First-principles data

[RPBE on r2SCAN geometries] ZrSi2 (space group Cmcm), Ru migration by the vacancy mechanism, on Zr's site, paired with a vacancy of Zr, axes c < a < b (remark: not checked against measurements; activation energies built on it missed their lab check): migration energy along [100] = 3.47 eV, upper bound on the migration barrier within the (010) plane = 3.69 eV, upper limit on the migration energy for diffusion in all three dimensions = 4.87 eV, highest saddle-point energy for solute jumps, relative to the most stable solute–vacancy pair = 3.47 eV
[RPBE on r2SCAN geometries] AlSc (space group Pm-3m, #221), Nb diffusing by the vacancy mechanism, Sc-site substitutional–vacancy pair, vacancy also on the Sc site (remark: not checked against measurements; the whole cell distorts, so it may depend on the cell's size; activation energies built on it missed their lab check): Em (3D) = 1.47 eV, highest saddle-point energy for solute jumps, relative to the most stable solute–vacancy pair = 1.47 eV
[optB86b-vdW on r2SCAN geometries] Hf (space group P63/mmc), Os migration by the vacancy mechanism, on Hf's site, paired with a vacancy of Hf (remark: not checked against measurements): activation energy for migration within the (001) plane = 0.99 eV, upper limit on the migration energy for diffusion in all three dimensions = 1.10 eV, highest saddle-point energy for solute jumps, relative to the most stable solute–vacancy pair = 0.99 eV, solute–vacancy binding energy (positive = attractive) = 0.18 eV
[optB86b-vdW on r2SCAN geometries] Ti2CN (space group I41/amd), Cr migration by the vacancy mechanism, an ordered alloy, on Ti's site, paired with a vacancy of Ti (remark: not checked against measurements; activation energies built on it missed their lab check): Em (3D) = 4.12 eV, highest saddle-point energy for solute jumps, relative to the most stable solute–vacancy pair = 3.81 eV
[DFT-PBEsol] diffusion of the pair of substitutional F and a vacancy on N sites along the Σ3 (111)[1-10] symmetric tilt grain boundary in rock-salt TiN (remark: not checked against measurements): migration barrier along [1-10] = 2.94 eV, migration barrier along [11-2] = 2.94 eV, minimum migration barrier over directions, relative to the bulk value = 0.03 eV, migration barrier in the easiest direction minus the bulk's, plus the segregation energy = -0.26 eV
[DFT-r2SCAN] diffusion of the pair of substitutional C and a vacancy on Si sites in bulk fluorite CoSi2 (remark: not checked against measurements): migration energy = 1.53 eV
[DFT-r2SCAN] ZrB2 (space group P6/mmm, #191), vanadium diffusing by the vacancy mechanism, Zr-site substitutional–vacancy pair, vacancy also on the Zr site (remark: not checked against measurements; activation energies built on it missed their lab check): activation energy for migration within the (001) plane = 5.55 eV, upper limit on the migration energy for diffusion in all three dimensions = 8.23 eV, highest saddle-point energy for solute jumps, relative to the most stable solute–vacancy pair = 4.80 eV
[RPBE] diffusion of the pair of substitutional Mo and a vacancy on Si sites in bulk fluorite NiSi2 (remark: not checked against measurements; not relaxed in its magnetic state): migration energy = 2.34 eV
[DFT-PBEsol] cubic Sc2O3 (space group Ia-3), Ge migration by the interstitial mechanism, path: the lowest for long-range travel, charge +4 (remark: not checked against measurements): migration barrier = 1.74 eV, activation volume for migration (positive when the barrier increases with pressure) = 5.8 Å3, lowest slope of migration energy vs. tensile biaxial strain in the (001) plane among hop orientations = -264 meV/%, strain derivative of the migration barrier for biaxial strain in the (001) plane (tensile positive), maximum over orientations = 55 meV/%, min. dE_m/dε over orientations (uniaxial stress ∥ [110], tensile ε > 0) = -184 meV/%, upper limit over orientations of the slope of hopping barrier versus tensile strain, uniaxial loading along [110] = 100 meV/%
[DFT-r2SCAN] AlIr (space group Pm-3m, #221), K diffusing by the vacancy mechanism, Al-site substitutional–vacancy pair, vacancy also on the Al site (remark: not checked against measurements; the ideal crystal is unstable in this method; an upper bound; activation energies built on it missed their lab check): Em (3D) = 2.23 eV, highest saddle-point energy for solute jumps, relative to the most stable solute–vacancy pair = 1.22 eV
[DFT-PBEsol] diffusion of the interstitial B along the Σ3 (112)[1-10] symmetric tilt grain boundary in L12 Al3Sc (remark: not checked against measurements): migration barrier along [1-10] = 1.33 eV
[DFT-r2SCAN] W (space group Pm-3n, #223), Os diffusing by the vacancy mechanism, W-site substitutional–vacancy pair, vacancy also on the W site (remark: not checked against measurements): Em (3D) = 3.67 eV, highest saddle-point energy for solute jumps, relative to the most stable solute–vacancy pair = 3.67 eV, solute–vacancy binding energy (positive = attractive) = 0.24 eV
[DFT-PBEsol] CuAu-I ordered InGaAs2 (space group P-4m2), He migration by the interstitial mechanism, an ordered alloy, path: the lowest for long-range travel within one plane, charge 0 (remark: not checked against measurements): migration barrier = 0.43 eV
[RPBE on r2SCAN geometries] WSi2 (space group I4/mmm), Ir migration by the vacancy mechanism, starting from Ir on Si's site and a vacancy of Si, whose lowest pair has Ir moved to W's site (remark: not checked against measurements; an upper bound; sensitive to the numerical settings; activation energies built on it missed their lab check): activation energy for migration within the (001) plane = 0.97 eV, upper limit on the migration energy for diffusion in all three dimensions = 3.15 eV, highest saddle-point energy for solute jumps, relative to the most stable solute–vacancy pair = 0.53 eV
[RPBE] face-centered cubic Au, Sn–vacancy pair moving on the Au sublattice, path: the lowest for long-range travel: migration barrier = 0.49 eV
[DFT-r2SCAN] MoSi2 (space group I4/mmm, #139), Rh diffusing by the vacancy mechanism, from substitutional Rh on the Si sublattice plus an Si vacancy, the most stable pair having Rh on an Mo site (remark: not checked against measurements; an upper bound; activation energies built on it missed their lab check): activation energy for migration within the (001) plane = 1.42 eV, upper limit on the migration energy for diffusion in all three dimensions = 3.40 eV